Simulation summary

* monoclinic Ga₂O₃, carbon in an interstitial position, net spin 1 μB at charge +1 and 0 μB at charge 0, in a metastable form at charge +1: HSE06 (remark: one charge is never the lowest (negative U); such energies were too low in their lab check) vertical optical ionization energy, electron to the conduction band, initial charge state 0 2.59 eV
* amorphous Ga-Zn oxide (Ga:Zn = 5:1), Ga atom (bonded to 4 O; 3.94 Å from the defect) at interstitial H (charge -1; as a hydroxyl; nearest metals Zn at 2.4 Å, Ga at 2.4 Å, Ga at 2.9 Å, Ga at 3.1 Å and Ga at 3.6 Å): LAK on r2SCAN geometries (remark: such values missed their lab check; a learned potential made the glass; metals trap two of the electrons, and in HSE06 such forms are almost never as stable as charge +1; includes a lasting rearrangement of the glass) ⁷¹Ga quadrupole coupling constant (C_Q) -16.7 MHz
* reaction GeH₂FCl(g) + e⁻ → GeHFCl(g) + H⁻(g): CCSD(T)//ωB97X-D3(BJ) (remark: not checked against measurements) thermochemical onset at 0 K 2.83 eV
* gas-phase dissociative ionization e⁻ + In(OEt) → In + OEt⁺ (rearranged) + 2 e⁻: B2GP-PLYP-D3(BJ)//ωB97X-D3(BJ) (remark: not checked against measurements) thermochemical onset at 0 K 9.77 eV
* amorphous indium gallium zinc oxide with an atomic ratio of In:Ga:Zn = 4:2:3, In atom (bonded to 5 O at 2.06 to 2.26 Å), defect-free, quenched sample 3: r2SCAN (remark: such values missed their lab check, which had only other elements; a learned potential made the glass) C_Q(¹¹⁵In) -207 MHz, electric field gradient asymmetry parameter 0.63
* Al-doped rutile TiO₂ with 2 Al replacing Ti and 1 O vacancy per 8 formula units, lowest arrangement found, (001) film clamped to the lattice of RuO2, space group Cm, the ideal rutile cell's axes a ≤ b, single domain at 0 K and fixed strain: r2SCAN+rVV10 with PBEsol's Born charges and ε∞ (remark: this method missed its lab check; undoped rutile TiO2 comes out much too soft) minimum eigenvalue of the total (electronic + ionic) dielectric tensor 27.2, intermediate principal static relative permittivity 35.5, max. principal static k-value 64.3
* a-SiO₂ (4.1 OH/nm²), etch step (*O)SiCl3 + HCl(g) + H2O(g) → *OH + H2O(g) + SiCl4(g) (HCl breaking the last Si-O back bond, with H2O as the proton's relay; once the site has reacted with 2 HCl), at the Si that starts bonded to O at 1.61, Cl at 2.01, Cl at 2.03 and Cl at 2.04 Å, whose 1.61 Å bond breaks, 1.45 nm² cell: r2SCAN+rVV10 (remark: one patch of a glass that a learned potential made; one site of one small amorphous model; the surface is metastable, as it has a lower form) computed band gap of the thin slab before the reaction step, including surface states 6.41 eV, computed post-step slab gap (thin slab, incl. surface states, free of gaseous products) 6.45 eV
* O(2×1)/Mo(110) with threefold-hollow adsorption at θ_O = 0.5, surface Mo atom (bonded to O and 10 Mo, and to F of the adsorbate; 1.1 Å below the adsorbate-free surface's top heavy atom) beside intact adsorbed BF3, coverage 0.89 per nm²: RPBE ΔSCF on r2SCAN+rVV10 geometries (remark: its lab check passed, but had no case like this) Mo 3d5/2 BE (vs. E_F, one-point calibration to experiment) 228.06 eV, Mo 3d5/2 BE shift from the substrate signal 0.17 eV
* amorphous Si₃N₄ with 4.3 NH₂ and 4.3 NH per 100 Å² of surface, reaction [C2H3O2]* + Mo(cht)(CO)3 → [C2H3O2]Mo(cht)(CO)2* + CO (Mo(cht)(CO)3 = tricarbonyl(cycloheptatriene)molybdenum) at a full inhibitor layer of acetic acid (bound by AcOH + NH2* → C2H3O2* + NH3; 4.3 per nm²), less one molecule per cell,, 1.16 nm² cell: ωB97M-V//r2SCAN+rVV10 (remark: not checked against measurements; its edge-sharing tetrahedra may be unusually reactive; one patch of a glass that a learned potential made; the separated products may be too high; the slab has a lower form) overall reaction energy, separated reactants to separated products 0.63 eV
* reaction Rh(Cp)* + H* → Rh* + CpH* on Rh(111): RPBE//rev-vdW-DF2 (remark: this method puts whole depositions too far uphill) reaction energy with each species adsorbed separately 1.22 eV
* diamond cubic Si, thallium on a lattice site, charge 0, spin 1/2, about C3v symmetry, nucleus: Si with 3 Si at 2.32 to 2.35 Å and 1 Tl at 2.53 Å, 4.14 Å from the atom with the most spin, mean of 3 alike: HSE06 (remark: probably depends on the cell's size; the isotropic part lacks core polarization) isotropic ²⁹Si hyperfine parameter A_iso 2.83 MHz, b(²⁹Si) (A∥ = a + 2b) -3.61 MHz
* zinc-blende GaAs in F-43m, interstitial O, charge -2, atom: As with 4 Ga at 2.42 to 2.45 Å and 1 O at 2.97 Å, 3.0 Å from the defect: HSE06 ΔSCF on r2SCAN geometries (remark: such values missed their lab check; one k-point can split like atoms by about 0.3 eV) As 3d BE shift vs. pristine crystal -0.70 eV
* In_6 on single-layer WSe₂, lowest form found, unreacted with the surface: HSE06+D3(BJ)//r2SCAN+rVV10 (remark: the same calculation in r2SCAN+rVV10 missed its lab check) per-atom dissociation energy of the supported cluster into isolated adatoms 0.81 eV, per-atom atomisation energy of the adsorbed cluster into gas-phase atoms, leaving the clean slab 1.91 eV, fragmentation energy into adsorbed clusters of 4 and 2 atoms 1.39 eV
* SiH3(NiPr2) adsorbed on bare Ta(110), coverage 0.81 per nm², intact: r2SCAN+rVV10 (remark: at best metastable, as a reacted form is lower in r2SCAN+rVV10) sum of the net atomic Bader charges over the adsorbate -1.06 e, ΔΦ -1.22 eV
* the gas-phase reaction BiH → Bi + H: a collision-limit estimate on CCSD(T)//PBE0-D3(BJ) (remark: not checked against measurements; spin-orbit coupling is treated only roughly) log10 k_∞ (s⁻¹), upper bound, 200 °C -7.6, log10 k_∞ (s⁻¹), upper bound, 300 °C -3.6, log10 k_∞ (s⁻¹), upper bound, 400 °C -0.8
* Si–Si hydrolysis of Si(SiH₃)₂(OH)-SiH₃ (silicon cluster model, aqueous, H₃PO₄-assisted), 3 further explicit waters, etchant at 1 mol/L, direct path with no adduct: r2SCAN-D4/SMD//B3LYP-D4 (remark: this method missed its lab check) ΔG(separated reactants → TS, 25 °C) for concerted Si–O formation, Si–Si cleavage and 3 H transfers 118.9 kJ/mol, G(product complex) − G(separated reactants) at 25 °C -57.9 kJ/mol